Simulation summary

Oxygen-site fluorine (F<sub>O</sub>) in orthorhombic MgPt<sub>3</sub>O<sub>6</sub> (space group Cmmm, #65) (site 4j at 0 0.15 0.5, in equilibrium with the phases into which the crystal would decompose) was studied in r2SCAN with HSE06 band edges (remark: further charges may be stable), where its E<sub>f</sub>(q = +1, E<sub>F</sub> = E<sub>VBM</sub>) equals 1.71 eV, its E<sub>f</sub>(q = 0, E<sub>F</sub> = E<sub>VBM</sub>) equals 2.31 eV and its E<sub>f</sub>(q = -1, E<sub>F</sub> = E<sub>VBM</sub>) equals 2.87 eV.
Interstitial zinc (Zn<sub>i</sub>) in cubic Zn<sub>3</sub>BeTe<sub>4</sub> (space group P-43m, #215) (in the growth that favours it most) was studied in r2SCAN+rVV10 with HSE06 band edges (remark: further charges may be stable), where its E<sub>f</sub>(q = +2, E<sub>F</sub> = E<sub>VBM</sub>) equals 0.50 eV, its E<sub>f</sub>(q = +1, E<sub>F</sub> = E<sub>VBM</sub>) equals 1.56 eV, its E<sub>f</sub>(q = 0, E<sub>F</sub> = E<sub>VBM</sub>) equals 2.90 eV, its E<sub>f</sub>(q = -1, E<sub>F</sub> = E<sub>VBM</sub>) equals 5.46 eV, its E<sub>f</sub>(q = -2, E<sub>F</sub> = E<sub>VBM</sub>) equals 7.93 eV and its E<sub>f</sub>(q = -3, E<sub>F</sub> = E<sub>VBM</sub>) equals 10.96 eV.
Oxygen-site nitrogen (N<sub>O</sub>) in walstromite (BaCa<sub>2</sub>Si<sub>3</sub>O<sub>9</sub>) (site 2i at 0.14 0.86 0.35, in the growth that favours it most) was studied in r2SCAN with HSE06 band edges, where its E<sub>f</sub>(q = +2, E<sub>F</sub> = E<sub>VBM</sub>) equals 0.46 eV, its E<sub>f</sub>(q = 0, E<sub>F</sub> = E<sub>VBM</sub>) equals 2.16 eV and its E<sub>f</sub>(q = -1, E<sub>F</sub> = E<sub>VBM</sub>) equals 4.27 eV.
Within r2SCAN with HSE06 band edges, calcium-site vanadium in orthorhombic Ca<sub>2</sub>SiS<sub>4</sub> (space group Pnma, #62) (site 4c at 0.23 0.25 0.48, in the growth that favours it most) is found to have an E<sub>f</sub>(q = +3, E<sub>F</sub> = E<sub>VBM</sub>) of -0.37 eV, an E<sub>f</sub>(q = +2, E<sub>F</sub> = E<sub>VBM</sub>) of -0.84 eV, an E<sub>f</sub>(q = +1, E<sub>F</sub> = E<sub>VBM</sub>) of -0.56 eV, an E<sub>f</sub>(q = 0, E<sub>F</sub> = E<sub>VBM</sub>) of 0.77 eV and an E<sub>f</sub>(q = -1, E<sub>F</sub> = E<sub>VBM</sub>) of 4.90 eV.
A tin antisite on the zinc site (Sn<sub>Zn</sub>) in orthorhombic Zn<sub>2</sub>SnSiN<sub>4</sub> (space group Pmn2<sub>1</sub>, #31) (in equilibrium with the phases into which the crystal would decompose) was studied in r2SCAN with HSE06 band edges (remark: further charges may be stable), where its E<sub>f</sub>(q = +2, E<sub>F</sub> = E<sub>VBM</sub>) equals -1.57 eV.
Within r2SCAN+rVV10 with HSE06 band edges, selenium-site bromine (Br<sub>Se</sub>) in triclinic ScPSe<sub>3</sub>S (space group P-1, #2) (site 2i at 0.41 0.26 0.37, in the growth that favours it most) is found to have an E<sub>f</sub>(q = +1, E<sub>F</sub> = E<sub>VBM</sub>) of 0.19 eV, an E<sub>f</sub>(q = 0, E<sub>F</sub> = E<sub>VBM</sub>) of 1.40 eV and an E<sub>f</sub>(q = -1, E<sub>F</sub> = E<sub>VBM</sub>) of 2.78 eV.
Within r2SCAN+rVV10 with HSE06 band edges, a tellurium vacancy (V<sub>Te</sub>) in monoclinic Ag<sub>2</sub>CdSiTe<sub>2</sub>Se<sub>2</sub> (space group C2, #5) (in the growth that favours it most) is found to have an E<sub>f</sub>(q = +2, E<sub>F</sub> = E<sub>VBM</sub>) of 1.20 eV, an E<sub>f</sub>(q = +1, E<sub>F</sub> = E<sub>VBM</sub>) of 1.82 eV, an E<sub>f</sub>(q = 0, E<sub>F</sub> = E<sub>VBM</sub>) of 1.63 eV, an E<sub>f</sub>(q = -1, E<sub>F</sub> = E<sub>VBM</sub>) of 2.56 eV and an E<sub>f</sub>(q = -2, E<sub>F</sub> = E<sub>VBM</sub>) of 3.70 eV.
Phosphorus-site silicon (Si<sub>P</sub>) in hexagonal CaGa<sub>2</sub>P<sub>2</sub> (space group P6<sub>3</sub>/mmc, #194) (in the growth that favours it most) was studied in r2SCAN with HSE06 band edges, where its E<sub>f</sub>(q = 0, E<sub>F</sub> = E<sub>VBM</sub>) equals 0.42 eV and its E<sub>f</sub>(q = -1, E<sub>F</sub> = E<sub>VBM</sub>) equals 0.43 eV.